DFT results

r2SCAN+U run on Mo2OF4 [Cc] finished: largest site-resolved magnetic moment = 1.69 μ_B, saturation magnetic polarisation Js = 0.00 T, FM stabilisation energy against the most favourable competing order = -23 meV per magnetic atom
r2SCAN run on LiMnOs3 [P-3m1] finished: largest site-resolved magnetic moment = 3.72 μ_B, FM stabilisation energy against the most favourable competing order = -246 meV per magnetic atom
r2SCAN run on Cu2HfO4 [P2_1/c, no. 14] finished: largest site-resolved magnetic moment = 0.59 μ_B, saturation magnetic polarisation Js = 0.00 T, FM stabilisation energy against the most favourable competing order = -76 meV per magnetic atom
r2SCAN+rVV10 run on TiRu2P3 [Pmn21] (remark: the magnetic order is undecided) finished: largest site-resolved magnetic moment = 0.16 μ_B, saturation magnetic polarisation Js = 0.02 T, abs((N_↑ − N_↓)/(N_↑ + N_↓)) at EF = 10 %, FM stabilisation energy against the most favourable competing order = 0.0 meV per magnetic atom